Computed values

| crystal | case | theory | remark | result |
|---|---|---|---|---|
| amorphous In-Ga-Zn-O (In:Ga:Zn = 1:3:2) | O atom (bonded to 1 Ga and 2 Zn at 1.82 to 2.06 Å), defect-free, quenched sample 1 | DFT-r2SCAN | such values missed their lab check; a learned potential made the glass | ¹⁷O quadrupole coupling constant (C_Q) 5.62 MHz; asymmetry parameter of the nuclear quadrupole interaction 0.88 |
| the aqueous equilibrium [Au(H2O)2]⁺ + C3H4N2 ⇌ [Au(C3H4N2)(H2O)]⁺ + H2O | ligand, in any protonation state: imidazole | r2SCAN-D4/SMD//B3LYP-D4 with 12 explicit outer waters | the same calculation in ωB97M-V/SMD missed its lab check; the method's mean absolute error on like measurements is 1.9 log units | log10 of the complex formation constant at 25 °C 8.7 |
| free-standing 1T-ZrS<sub>2</sub> monolayer with Hf at the Zr site | - | r2SCAN+rVV10 | a lower bound, as the guest's own compounds aren't counted; not checked against measurements | E<sub>form</sub> (neutral, Zr-rich, hcp Hf reservoir) -0.01 eV; E<sub>form</sub> (neutral, S-rich, hcp Hf reservoir) -5.20 eV |
| gas-phase dissociative ionization e⁻ + BMe2(OtBu) → BMe(OtBu) + CH3⁺ + 2 e⁻ | - | r2SCAN-D4//ωB97X-D3(BJ) | not checked against measurements | thermochemical onset at 0 K 14.03 eV |
| gas-phase ion-pair formation e⁻ + HfCp2H → HfCp2⁺ + H⁻ + e⁻ | - | ωB97M-V//ωB97X-D3(BJ) | not checked against measurements | thermochemical onset at 0 K 7.91 eV |
| L12 Al<sub>3</sub>Sc | point defect Rh<sub>Al</sub> | DFT-r2SCAN | not checked against measurements | trace of the relaxation volume tensor -2.8 Å3; (dE_f/dε_∥)_min over orientations, (001) biaxial strain, tension positive 5 meV/%; maximum dE_f/dε over defect orientations for biaxial tensile strain in the (001) plane 37 meV/%; dE_f/dε for uniaxial stress ∥ [100] (ε > 0 in tension, min. over orientations) 2 meV/%; maximum ∂E<sub>form</sub>/∂ε over orientations, uniaxial tension along [100] with lateral relaxation 28 meV/% |
| reaction Ru(Me-amd)* + H* → Ru* + HMe-amd* on Ru(10-11) | HMe-amd: N,N'-dimethylacetamidine, Me-amd: N,N'-dimethylacetamidinate | harmonic transition-state theory on RPBE//rev-vdW-DF2 | the saddle is only one stage's, and another may be higher; DFT didn't follow the whole path | log10(k<sub>f</sub>/s⁻¹) at 200 °C, per site at unit coverages -4.1; log10(k<sub>f</sub>/s⁻¹) at 300 °C, per site at unit coverages -1.0; log10(k<sub>f</sub>/s⁻¹) at 400 °C, per site at unit coverages 1.1; log10 of the reverse reaction rate per site in s⁻¹ at unit coverages and 300 °C -0.5 |
| CH<sub>3</sub>CH(CH<sub>3</sub>)NH<sub>2</sub> adsorbed on the Ni/Si-terminated NiSi(111) surface | - | optB88-vdW//rev-vdW-DF2 | the same calculation in rev-vdW-DF2 missed its lab check on binding energies | Gibbs free energy change on adsorption (harmonic) at 200 °C and 10 Pa -0.27 eV; Gibbs free energy change on adsorption (harmonic) at 300 °C and 10 Pa -0.01 eV; Gibbs free energy change on adsorption (harmonic) at 400 °C and 10 Pa 0.25 eV |